DFT results

Task: estimate the DFT-r2SCAN result for diffusion of tantalum along the Σ3 (111)[1-10] symmetrical tilt grain boundary in face-centered cubic rhodium (remark: this method missed its lab check).
Answer: E<sub>seg</sub> relative to the most stable bulk Rh site (negative = bound) -0.08 eV

Task: estimate the RPBE result for bismuth diffusion along the CSL heterointerface of Rh(111) and O-terminated low-quartz SiO<sub>2</sub>(0001) (matched at 13:4 surface cells, rotated by 13.9°, SiO2 strained by -1.5% and -1.5%) (remark: the same calculation in r2SCAN missed its lab check; an idealized interface; metastable, as the host can rebuild around the defect; the defect probably lies lower away from the interface).
Answer: E<sub>seg</sub> relative to the most stable bulk Rh site (negative = bound) -1.87 eV

Task: estimate the RPBE result for N diffusion along the coincidence interface of Rh(111) with N-terminated WC-type TaN(0001) (matched at 16:13 surface cells, rotated by 13.9°, TaN strained by 1.5% and 1.5%) (remark: the same calculation in r2SCAN missed its lab check; an idealized interface).
Answer: E<sub>seg</sub> relative to the most stable bulk Rh site (negative = bound) -0.39 eV

Task: estimate the DFT-r2SCAN result for F diffusion along the coincidence interface of Rh(111) with TiN(001) (matched at 16:11 surface cells, rotated by 4.3°, TiN strained by 2.4% and -0.8%) (remark: this method missed its lab check; an idealized interface).
Answer: E<sub>seg</sub> relative to the most stable bulk Rh site (negative = bound) -2.52 eV